First-principles data

Compound & Symmetry & Case & Functional & Remark & Result \\
\hline
tetragonal Mg$_{3}$TiRh$_{4}$ & P4/mmm & neutral Rh vacancy defect, supercell of 32 atoms & HISS & - & electronic density of states near the Fermi level (within about 0.4 eV) 0.280 states/eV per atom \\
tetragonal ZrTiNi$_{2}$Ge$_{2}$ & P$\bar{4}$m2 & - & LDA & - & mixing enthalpy with respect to F$\bar{4}$3m TiNiGe and F$\bar{4}$3m ZrNiGe 20.66 meV atom⁻¹ \\
trigonal AlSiO$_{3}$ & P$\bar{3}$1m & - & PBEsol+D3 & - & hole effective mass (harmonic mean over directions) 0.836 m₀ \\
monoclinic CuSeO$_{4}$ (copper selenate) & C2/c & substitutional Te impurity at the Se site, 1-in-6 replacement & HSE & doubtful: it includes the strain energy of another functional's geometry & energy of substitution 0.0 eV \\
tetragonal Rb$_{2}$NaLiTe$_{2}$ & P$\bar{4}$m2 & - & r²SCAN & - & effective mass of electrons 0.25 m₀ \\
orthorhombic ScFe$_{2}$CP & Cmcm & - & LDA & - & electronic density of states near the Fermi level (within about 0.4 eV) 0.603 states/eV per atom \\
cubic SrRhAs & P2$_{1}$3 & - & GGA-PBEsol & without LO-TO splitting & maximum zone-center phonon frequency (no LO-TO splitting) 286 cm⁻¹ \\
triclinic W$_{2}$Mo$_{8}$AlNi & P$\bar{1}$ & - & TM & - & electronic density of states near the Fermi level (within about 0.4 eV) 0.836 states/eV per atom \\